Relaxed structures from a DFT study of OH adsorbed on fluorinated bixbyite In2O3(111), with 10.1 F per nm²

They can include metastable forms and reference structures, such as a clean host or a free molecule. Learned potentials proposed many of the starting structures, and made any amorphous part.

A slab (F18HIn48O64, net moment 1 μB), relaxed in r2SCAN+rVV10 with the first 40 atoms held:
131
Lattice="14.3236 0 0 -7.1618 12.4046 0 0 0 26" pbc="T T F"
O -0.072 6.263 5
O 1.769 9.211 5
O -1.705 9.331 5
O 3.417 6.011 5.369
O -3.668 6.436 5.37
O 0.243 12.359 5.369
O 10.505 0.03 5.508
O 8.788 2.981 5.468
O 1.933 3.287 5.507
O 5.347 3.3 5.468
O 7.343 6.12 5.468
O 9.039 9.083 5.508
In -0.003 8.268 5.784
In 6.966 1.944 5.857
In 9.152 5.06 5.857
In 5.36 5.396 5.857
In -1.804 5.543 5.966
In 3.259 8.071 5.965
In -1.462 11.191 5.966
In 10.611 2.016 6.104
In 3.6 2.203 6.105
In 1.517 5.307 6.093
In 7.268 8.181 6.105
In -3.327 8.433 6.094
In 1.802 11.065 6.093
In 0.326 2.225 6.333
In -5.4 11.005 6.333
In 5.066 11.575 6.333
O 1.904 0.682 6.372
O 12.775 1.308 6.37
O 6.798 10.41 6.373
O 5.116 0.781 6.595
O 11.085 4.04 6.595
O 5.277 7.579 6.595
O -0.346 4.232 6.854
O 3.665 9.989 6.854
O -3.326 10.585 6.854
O 1.596 7.308 7.069
O -1.633 7.364 7.07
O 0.03 10.133 7.069
O 7.232 2.206 7.927
O 5.434 5.048 7.948
O 8.798 5.129 7.917
O 10.551 1.8 8.204
O 3.438 2.385 8.22
O 7.46 8.186 8.22
O -3.91 8.276 8.295
O 1.955 11.584 8.318
O 1.937 4.911 8.367
O 0.31 2.006 8.486
O -5.629 11.135 8.468
O 5.292 11.677 8.461
In 2.041 0.839 8.839
In 5.346 1.278 8.778
In 12.583 1.347 8.789
In 10.522 4.021 8.764
In 5.622 7.094 8.824
In 6.853 10.195 8.85
In 7.163 4.074 9.005
In 0.027 4.184 8.994
In -3.639 10.275 8.995
In 3.537 10.332 8.987
In 8.727 1.141 9.089
In 8.95 6.941 9.086
In 1.793 6.981 9.131
In -2.045 7.39 9.135
In 3.795 4.282 9.185
In 0.21 10.457 9.178
O -1.925 3.4 9.542
O 5.152 9.057 9.491
O -3.268 12.317 9.457
O 6.858 0.075 9.635
O -0.251 6.32 9.575
O -1.65 9.484 9.565
O 10.819 5.91 9.735
O 1.793 9.046 9.733
O 3.825 6.476 9.767
O 5.478 3.083 9.935
O 8.935 3.227 9.946
O 7.113 5.944 9.944
O 1.727 0.828 10.932
O 12.749 0.93 10.874
O 7.149 10.441 10.962
O 3.686 10.786 11.049
O 9.077 0.783 11.125
O 0.199 4.033 11.135
O 8.951 7.598 11.079
O -3.923 10.205 11.139
O 3.402 4.191 11.292
F 1.734 6.399 11.297
O -1.96 7.461 11.453
F 5.942 7.532 11.58
O 0.063 10.509 11.551
In -1.578 2.946 11.68
In -3.718 12.295 11.699
O 5.188 1.03 11.777
F 7.068 3.812 11.82
In -0.319 6.173 11.796
In -1.907 9.507 11.771
In 5.29 9.546 11.77
In 7.137 0.18 11.863
In 10.575 6.474 11.922
In 1.942 9.545 11.942
In -7.096 12.401 11.854
In 7.467 6.047 12.046
In 3.796 6.38 11.969
In 10.871 0.209 12.068
In 9.077 2.941 12.08
In 5.008 3.101 12.144
F -2.133 4.968 12.323
In 8.689 9.285 12.302
O 3.591 8.393 12.43
O 9.262 5.014 12.464
O 11.008 2.25 12.576
In 1.721 3.72 12.555
F 0.384 8.094 12.593
F 5.494 5.408 12.756
F 0.039 2.019 12.917
F -2.267 11.131 13.01
F -5.468 11.426 13.006
F 5.474 11.76 12.998
F 2.988 2.192 13.076
F -3.748 8.428 13.119
O 7.819 1.627 13.247
F 2.316 11.284 13.19
F 6.792 9.529 13.282
F 0.304 5.068 13.473
F 2.87 5.266 13.532
F 8.096 7.41 13.48
H 7.079 2.083 13.723
F 5.682 2.882 14.012

A slab (F18HIn48O64, net moment 1 μB), relaxed in r2SCAN+rVV10 with the first 40 atoms held:
131
Lattice="14.3236 0 0 -7.1618 12.4046 0 0 0 26" pbc="T T F"
O -0.072 6.263 5
O 1.769 9.211 5
O -1.705 9.331 5
O 3.417 6.011 5.369
O -3.668 6.436 5.37
O 0.243 12.359 5.369
O 10.505 0.03 5.508
O 8.788 2.981 5.468
O 1.933 3.287 5.507
O 5.347 3.3 5.468
O 7.343 6.12 5.468
O 9.039 9.083 5.508
In -0.003 8.268 5.784
In 6.966 1.944 5.857
In 9.152 5.06 5.857
In 5.36 5.396 5.857
In -1.804 5.543 5.966
In 3.259 8.071 5.965
In -1.462 11.191 5.966
In 10.611 2.016 6.104
In 3.6 2.203 6.105
In 1.517 5.307 6.093
In 7.268 8.181 6.105
In -3.327 8.433 6.094
In 1.802 11.065 6.093
In 0.326 2.225 6.333
In -5.4 11.005 6.333
In 5.066 11.575 6.333
O 1.904 0.682 6.372
O 12.775 1.308 6.37
O 6.798 10.41 6.373
O 5.116 0.781 6.595
O 11.085 4.04 6.595
O 5.277 7.579 6.595
O -0.346 4.232 6.854
O 3.665 9.989 6.854
O -3.326 10.585 6.854
O 1.596 7.308 7.069
O -1.633 7.364 7.07
O 0.03 10.133 7.069
O 7.242 2.21 7.918
O 5.426 5.058 7.939
O 8.807 5.16 7.922
O 10.554 1.814 8.213
O 3.436 2.379 8.222
O 7.457 8.171 8.238
O 1.911 4.899 8.386
O -3.938 8.298 8.365
O 1.974 11.61 8.366
O 0.311 2.005 8.503
O -5.606 11.139 8.489
O 5.305 11.668 8.465
In 5.351 1.294 8.733
In 12.585 1.349 8.769
In 10.519 4.037 8.767
In 5.617 7.079 8.813
In 6.87 10.192 8.841
In 2.047 0.844 8.881
In 7.17 4.096 8.927
In 0.015 4.178 9.012
In -3.586 10.303 8.988
In 3.57 10.321 8.978
In 8.732 1.167 9.107
In 1.78 6.956 9.114
In -2.078 7.387 9.116
In 0.266 10.428 9.13
In 3.765 4.277 9.185
In 8.928 6.95 9.158
O 5.184 9.042 9.537
O -1.604 9.47 9.537
O -3.239 12.34 9.482
O 6.864 0.074 9.562
O -1.93 3.401 9.561
O -0.279 6.326 9.589
O 1.866 9.005 9.685
O 10.789 5.919 9.769
O 3.821 6.43 9.778
O 5.486 3.13 9.871
O 8.912 3.232 9.944
O 7.103 5.897 9.982
O 12.762 0.904 10.845
O 1.821 0.828 10.981
O 7.192 10.46 10.958
O 9.141 0.827 11.149
O 3.691 10.757 11.077
O 0.176 4.066 11.198
O 8.834 7.569 11.203
O -3.763 10.23 11.202
O 3.301 4.024 11.304
F 1.722 6.466 11.32
O 5.74 0.821 11.422
O 0.214 10.471 11.391
O -2.037 7.492 11.481
F 5.828 7.4 11.613
In -1.569 2.944 11.692
In -1.709 9.512 11.711
In -3.53 12.321 11.713
In -0.381 6.206 11.771
In 5.359 9.504 11.78
In 0.126 0.024 11.851
In 5.056 2.943 11.907
In 3.839 6.39 11.938
In 2.006 9.458 11.871
In 10.99 0.202 11.997
In 10.533 6.47 11.97
In 9.163 2.903 12.071
F 7.09 3.447 12.112
In 7.42 5.946 12.084
In 8.798 9.405 12.2
In 0.331 12.392 12.168
F -2.167 4.97 12.33
O 9.261 4.946 12.393
F 5.404 5.076 12.55
F 0.277 8.177 12.549
O 3.633 8.401 12.474
O 11.056 2.205 12.619
In 1.69 3.918 12.663
F -0.146 1.883 12.924
F -1.938 11.118 12.999
F -5.454 11.421 13.026
F 5.517 11.601 12.952
O 4.042 1.516 13.054
F 2.075 11.324 13.138
F 6.952 9.254 13.203
F -4.015 8.274 13.255
F 8.084 1.517 13.454
F 0.269 5.292 13.51
F 2.901 5.471 13.53
H 3.292 1.878 13.608
F 7.473 6.669 13.902
F 2.144 2.691 14.153

A slab (F18HIn48O64, net moment 1 μB), relaxed in r2SCAN+rVV10 with the first 40 atoms held:
131
Lattice="14.3236 0 0 -7.1618 12.4046 0 0 0 26" pbc="T T F"
O -0.072 6.263 5
O 1.769 9.211 5
O -1.705 9.331 5
O 3.417 6.011 5.369
O -3.668 6.436 5.37
O 0.243 12.359 5.369
O 10.505 0.03 5.508
O 8.788 2.981 5.468
O 1.933 3.287 5.507
O 5.347 3.3 5.468
O 7.343 6.12 5.468
O 9.039 9.083 5.508
In -0.003 8.268 5.784
In 6.966 1.944 5.857
In 9.152 5.06 5.857
In 5.36 5.396 5.857
In -1.804 5.543 5.966
In 3.259 8.071 5.965
In -1.462 11.191 5.966
In 10.611 2.016 6.104
In 3.6 2.203 6.105
In 1.517 5.307 6.093
In 7.268 8.181 6.105
In -3.327 8.433 6.094
In 1.802 11.065 6.093
In 0.326 2.225 6.333
In -5.4 11.005 6.333
In 5.066 11.575 6.333
O 1.904 0.682 6.372
O 12.775 1.308 6.37
O 6.798 10.41 6.373
O 5.116 0.781 6.595
O 11.085 4.04 6.595
O 5.277 7.579 6.595
O -0.346 4.232 6.854
O 3.665 9.989 6.854
O -3.326 10.585 6.854
O 1.596 7.308 7.069
O -1.633 7.364 7.07
O 0.03 10.133 7.069
O 7.264 2.196 7.912
O 5.412 5.05 7.944
O 8.811 5.149 7.921
O 10.546 1.813 8.215
O 3.441 2.363 8.195
O 7.464 8.195 8.232
O 1.907 4.915 8.357
O -3.923 8.289 8.373
O 1.98 11.606 8.353
O 0.304 2 8.511
O -5.611 11.151 8.49
O 5.311 11.679 8.471
In 5.355 1.275 8.742
In 12.576 1.352 8.783
In 10.503 4.038 8.758
In 5.601 7.09 8.795
In 6.866 10.2 8.83
In 2.061 0.861 8.875
In 7.146 4.072 8.951
In 0.021 4.182 8.997
In -3.59 10.305 8.977
In 3.559 10.324 8.975
In 8.731 1.154 9.1
In 1.761 6.982 9.115
In 8.93 6.952 9.144
In -2.06 7.39 9.128
In 0.251 10.478 9.139
In 3.775 4.264 9.156
O -1.956 3.406 9.541
O 5.181 9.052 9.538
O -3.238 12.331 9.521
O -0.274 6.339 9.615
O -1.593 9.475 9.573
O 6.855 0.09 9.661
O 3.781 6.485 9.749
O 10.791 5.928 9.8
O 1.815 9.05 9.752
O 5.519 3.046 9.896
O 7.127 5.941 9.9
O 8.914 3.258 9.969
O 12.727 0.938 10.899
O 1.763 0.8 10.975
O 3.106 3.639 11.024
O 7.175 10.464 10.974
O 3.712 10.806 11.043
O -3.837 10.166 11.139
O 9.067 0.837 11.162
O 0.095 4.052 11.153
O 8.783 7.517 11.24
F 1.75 6.334 11.314
O -2.003 7.471 11.556
O 0.13 10.568 11.571
In -1.641 2.97 11.674
F 5.26 5.128 11.652
F 5.871 7.488 11.661
In -1.741 9.504 11.738
In -3.667 12.27 11.744
In 0.074 0.031 11.845
In -0.331 6.163 11.813
In 5.352 9.563 11.784
In 7.14 0.225 11.865
In 3.795 6.56 11.912
In 1.985 9.62 11.924
O 5.218 0.975 12.044
In 4.863 3.004 11.985
In 7.37 5.907 11.994
In 10.538 6.459 11.97
In 10.887 0.21 12.075
In 9.091 2.933 12.092
F 7.047 3.565 12.06
In 8.781 9.396 12.161
F -2.147 4.98 12.431
In 1.674 3.597 12.486
O 9.213 5.002 12.504
F 0.389 8.128 12.513
O 3.612 8.5 12.519
O 11.001 2.239 12.634
F 0.013 2.013 12.923
F -5.447 11.44 13.017
F 5.534 11.622 12.977
F -2.275 10.972 13.071
F 2.958 2.165 13.239
F 6.993 9.192 13.237
F 2.378 11.331 13.225
F 7.916 1.544 13.338
F 3.157 5.124 13.293
F -4.098 8.231 13.284
F 0.478 5.098 13.463
F 6.524 5.847 13.838
H 5.735 4.575 14.038
O 5.262 3.664 14.064
